Calculated properties

crystal, space group, case, functional, remark, specific surface energy [J m-2]
(100)-oriented VZnAgO4 surface, I-4, 12.6 Å film, PET-OMat-S (machine-learned potential), -, 0.40
(11-20)-oriented Ge6SiC surface, R3m, 5.7 Å film, GGA-PBEsol, -, 0.73
(001)-oriented AuCsSe2S surface, C2/c, 14.1 Å film, r²SCAN, -, 0.11
(100)-oriented AlZn3La surface, I4mm, 6.5 Å film, SevenNet-l3i5 (machine-learned potential), -, 0.87
(001)-oriented InGdO3 surface, Pnma, 8.3 Å film, GGA-PBEsol, -, 1.28
(100)-oriented Ir2BaAs2 surface, I4/mmm, 8.1 Å film, r2SCAN+rVV10+SOC, doubtful: it includes the strain energy of another functional's geometry, 1.06
(010)-oriented TlHClBr surface, Cm, 10.0 Å film, r²SCAN, doubtful: it includes the strain energy of another functional's geometry, 0.07
Ni3Sb2As2, P21/c, "(010) surface, 12.7 Å film", GGA-PBEsol, -, 0.97
(0001)-oriented AuPt2 surface, P-3m1, 13.9 Å film, HSE, doubtful: it includes the strain energy of another functional's geometry, 1.43
(10-10)-oriented W3V3Ge2 surface, R32, 9.8 Å film, vdW-DF3-opt2, doubtful: it includes the strain energy of another functional's geometry, 2.90
Ta3Ga2N, P4132, "(001) surface, 3.5 Å film", GGA-PBEsol, -, 2.60
(10-10)-oriented ZnCoZr surface, P-62m, 17.6 Å film, GGA-PBEsol, -, 2.10
(001)-oriented Ni4YSb2 surface, P42/mnm, 10.0 Å film, GGA-PBEsol, -, 1.56
(100)-oriented PdBaO3 surface, C2/m, 19.5 Å film, MS0, doubtful: it includes the strain energy of another functional's geometry, 0.44
(010)-oriented SnPb3SSe3 surface, Cm, 8.5 Å film, PET-OMat-S (machine-learned potential), -, 0.21
Au2Zn3, Fdd2, "(100) surface, 4.6 Å film", AM05, doubtful: it includes the strain energy of another functional's geometry, 1.19
(11-20)-oriented Sr2CN2F2 surface, P-3m1, 6.0 Å film, LDA, doubtful: it includes the strain energy of another functional's geometry, 0.67
(101)-oriented Zn4Ag4Ba surface, I4/m, 8.1 Å film, HSE, doubtful: it includes the strain energy of another functional's geometry, 0.75
(010)-oriented In5Ag surface, Cmmm, 13.1 Å film, r²SCAN, -, 0.35
(11-20)-oriented Sc3O surface, P6322, 11.1 Å film, SevenNet-0 (machine-learned potential), -, 0.86
(101)-oriented Rb2TeBr4I2 surface, I4/m, 12.7 Å film, PET-MAD-S 1.6+D3(BJ) (machine-learned potential), -, 0.13
(10-11)-oriented Al2LaC2 surface, P-3m1, 11.0 Å film, MACE-MPA-0 (machine-learned potential), -, 1.07
(11-20)-oriented La3P2S surface, P-3m1, 4.2 Å film, WC, doubtful: it includes the strain energy of another functional's geometry, 1.15
Zn2SeTe, Cm, "(010) surface, 6.2 Å film", r²SCAN, -, 0.37